Computed values

[GGA-PBEsol] Al3PAs2 in Imm2, #44: bulk modulus K = 77 GPa
[GAM] BaSrY4O8 in F-43m, #216: bulk modulus K = 101 GPa
[SevenNet-0 (machine-learned potential)] Sr2CaCu in P4mm, #99: bulk modulus K = 21 GPa
[PET-MAD-S 1.6 (machine-learned potential)] RbSnScF6 in P1, #1 (remark: doubtful): bulk modulus K = 19 GPa
[PET-OMat-S (machine-learned potential)] BaAuZn2Si in I4mm, #107: bulk modulus K = 58 GPa
[GGA-PBEsol] YTiB4 in Pmma, #51, 2/2 superlattice: bulk modulus K = 206 GPa
[PET-OMAD-S (machine-learned potential)] orthorhombic IrSi: bulk modulus K = 218 GPa
[GGA-PBEsol] SnSi11 in P3m1, #156: bulk modulus K = 87 GPa
[HSE] ZrTiAg in I4mm: bulk modulus K = 112 GPa
[PET-OMAD-S (machine-learned potential)] NiAs-type CoSb in P6_3/mmc, #194: bulk modulus K = 136 GPa
[GGA-PBEsol] Lu3C2 in P-3m1, #164: bulk modulus K = 62 GPa
[GGA-PBEsol] Cu2In4SbPS4 in C222, #21: bulk modulus K = 65 GPa